Calculations on orthorhombic Ti2TaC3 in Pnma with r²SCAN yield a bare plasma frequency ω_pl of 5.16 eV, a Fermi velocity v_F (rms) of 6.49 ×10⁵ m/s, a product of resistivity and mean free path of 12.5 ×10⁻¹⁶ Ω m², a minimum plasma frequency of 4.99 eV, a maximum Drude plasma frequency of 5.49 eV and a resistivity scaling figure of merit ρλ for the best axis of 11.2 ×10⁻¹⁶ Ω m².
Calculations on the 119Sn Mössbauer parameters of tetragonal La2Ni3SnGe4 in P-4m2 with r²SCAN yield a chemical isomer shift of tin relative to SnO2 or CaSnO3 of 1.71 mm/s, a quadrupole splitting ΔE_Q of Sn of 0.68 mm/s, a principal component of the electric field gradient at the tin site of -8.17 ×10²¹ V/m² and a (V_xx − V_yy)/V_zz at the Sn site of 0.00.
With r²SCAN, we obtain for AgAu5Zn6 in Immm a lightness (L*) of 86, a colour parameter a* of 3, a b* of 2 and a C*_ab of 3.
With r2SCAN+rVV10, we obtain for 1T-CrS2 a nearest-neighbour Cr–S distance of 2.35 angstrom.
With r²SCAN, we obtain for Ca2PtCu3Ge4 in P-4m2 a bare plasma frequency ω_pl of 5.57 eV, a Fermi velocity v_F (rms) of 7.12 ×10⁵ m/s, a product of resistivity and mean free path of 12.0 ×10⁻¹⁶ Ω m², a minimum plasma frequency of 4.06 eV, a maximum Drude plasma frequency of 6.18 eV and a resistivity scaling figure of merit ρλ for the best axis of 9.79 ×10⁻¹⁶ Ω m².
With r2SCAN+rVV10 shifted to the HSE06 gap, we obtain for tetragonal K2CaSnS4 in I-42m a refractive index n (λ → ∞) of 2.12, a high-frequency relative permittivity of 4.50, a 589 nm refractive index of 2.21, a double refraction at long wavelengths of 0.080, an optical anisotropy Δn (589 nm) of 0.090 and an Abbe no. of 16.
Calculations on triclinic C16H32N6NiO14 in P-1 with r2SCAN+rVV10 yield an energy separation between the spin-up and spin-down valence band maxima of 0.11 eV and a width of the fully spin-polarized energy window above the CBM of 0.01 eV.
Calculations on rhombohedral Rb2SmInI6 in R3 with r2SCAN+rVV10 yield a density-of-states mass of conduction electrons of 2.0 m_e, an effective density of states at the conduction band edge at 300 K of 7.2e+19 per cm³, an energy difference between the first and second conduction bands of 0.19 eV, a hole effective mass m_p* of 1.1 m_e, a density-of-states mass m_d* for holes of 1.9 m_e and a N_v at 300 K of 6.5e+19 per cm³.
With r2SCAN+rVV10, we obtain for orthorhombic CaCuScTe3 in Pnma a per-atom electron population of the occupied Cu(3d) states of 9.8, an occupied Cu 3d band center relative to the valence band maximum of -2.62 eV, a per-atom electron population of the occupied Sc(3d) states of 1.7, an occupied Sc 3d band center relative to the valence band maximum of -2.74 eV, a per-atom electron population of the occupied Te(5s) states of 1.8 and an occupied Te 5s band center relative to the valence band maximum of -11.38 eV.
Calculations on 6H-Ba4Ta2O9 in P6_3/m with r²SCAN yield a density-of-states mass of conduction electrons of 2.4 m_e, an effective density of states at the conduction band edge at 300 K of 9.1e+19 per cm³, an energy difference between the first and second conduction bands of 0.08 eV, a hole effective mass m_p* of 6.5 m_e, a density-of-states mass m_d* for holes of 13 m_e and a N_v at 300 K of 1.2e+21 per cm³.
Calculations on monoclinic KScCrBr6 in C2/c with r2SCAN+U+rVV10 yield a m_e* of 23.00 m_e.
Calculations on triclinic KAg2IrBr8 in P-1 with r2SCAN+rVV10 yield a per-atom electron population of the occupied Br(4p) states of 5.3 and a centre of gravity of the occupied Br 4p states with respect to the Fermi energy of -2.50 eV.
Calculations on ScCoRu2C in P4/mmm with r²SCAN yield an interband part of Im ε(ω) at a photon energy of 0.5 eV of 34, an interband part of Im ε(ω) at a photon energy of 0.75 eV of 27, an interband part of Im ε(ω) at a photon energy of 1 eV of 25, an interband part of Im ε(ω) at a photon energy of 1.25 eV of 21, an interband part of Im ε(ω) at a photon energy of 1.5 eV of 20 and an interband part of Im ε(ω) at a photon energy of 2 eV of 23.
Calculations on monoclinic SmCdB5O10 in P2_1/c with r²SCAN yield a m_e* of 0.72 m_e.
With r²SCAN, we obtain for BaCa2LaAu4 in R-3m a principal component of the electric field gradient at the barium site of -2.99 ×10²¹ V/m², a (V_xx − V_yy)/V_zz at the Ba site of 0.00, a magnitude of C_Q(Ba) of 17.1 MHz, a highest Ba NQR frequency of 8.54 MHz, a principal component of the electric field gradient at the calcium site of 2.79 ×10²¹ V/m² and a (V_xx − V_yy)/V_zz at the Ca site of 0.00.
With r²SCAN, we obtain for Pt4GeSi in P4/mmm an interband part of Im ε(ω) at a photon energy of 0.5 eV of 23, an interband part of Im ε(ω) at a photon energy of 0.75 eV of 13, an interband part of Im ε(ω) at a photon energy of 1 eV of 12, an interband part of Im ε(ω) at a photon energy of 1.25 eV of 16, an interband part of Im ε(ω) at a photon energy of 1.5 eV of 18 and an interband part of Im ε(ω) at a photon energy of 2 eV of 16.
Calculations on orthorhombic CaPt2Zn3 in Cmcm with r²SCAN yield a mean atomic volume of 18.0 Å^3/atom.
Calculations on hexagonal Sc6FeSb2 in P-62m with r²SCAN yield an intensity reflection coefficient at 450 nm of 40 %, an intensity reflection coefficient at 550 nm of 43 %, an intensity reflection coefficient at 633 nm of 45 % and an intensity reflection coefficient at 650 nm of 46 %.
Calculations on hexagonal Sc3Zr3FeSb2 in P-62m with r²SCAN yield a per-atom electron population of the occupied Sc(3d) states of 1.9, a centre of gravity of the occupied Sc 3d states with respect to the Fermi energy of -1.49 eV, a per-atom electron population of the occupied Zr(4d) states of 3.2, a centre of gravity of the occupied Zr 4d states with respect to the Fermi energy of -1.64 eV, a per-atom electron population of the occupied Fe(3d) states of 6.8 and a centre of gravity of the occupied Fe 3d states with respect to the Fermi energy of -2.48 eV.
Calculations on trigonal MgScInCl6 in P-31c with r2SCAN+rVV10 yield an energy separation between the two highest valence bands of 0.54 eV.
Calculations on monoclinic BiSn4Te2Se in P2/m with r2SCAN+rVV10 yield an unscreened intraband plasma energy of 4.43 eV, a ħω of the lowest plasmon of 14.78 eV, a localized surface plasmon resonance quality factor −ε_1/ε_2 at 633 nm of 0.62, a solar absorptance of an opaque sample of 29 %, a VLT (10 nm film) of 12 % and a spectral width of the hyperbolic regime of 0.00 eV.
With r2SCAN+U, we obtain for BaZnWF7 in P21/c an energy above the hull (EAH) of 40 meV atom⁻¹ and a density of 6.18 g cm⁻³.
With r²SCAN, we obtain for Y3Rh2Ge3 in Cmcm an interband part of Im ε(ω) at a photon energy of 3 eV of 11 and an interband part of Im ε(ω) at a photon energy of 5 eV of 8.7.
With r2SCAN+rVV10, we obtain for triclinic C14H15NO in P-1 a m_e* of 3.70 m_e.